DFT results

| formula | system | functional | remark | zero-point correction to the forward barrier (with hydrogen) [eV] | zero-point correction to the forward barrier (with deuterium) [eV] | zero-point correction to the reverse barrier (with hydrogen) [eV] | zero-point correction to the reverse barrier (with deuterium) [eV] | zero-point correction to the reaction energy (with hydrogen) [eV] | zero-point correction to the reaction energy (with deuterium) [eV] |
|---|---|---|---|---|---|---|---|---|---|
| near-interface trivalent silicon (two Si back bonds, one O back bond), HfO2/SiO2 bilayer on Si(001) | 0.6 Å into the Si from interface 1, the upper (001) face of Si against SiO2, total charge 0, reaction: Si-H → bare Si + H in a nearby bond | r2SCAN meta-GGA | one path at one site in one model; the products have a lower arrangement; only H's modes are counted; the same calculation in HSE06 missed its lab check | -0.065 | -0.046 | -0.060 | -0.043 | -0.005 | -0.004 |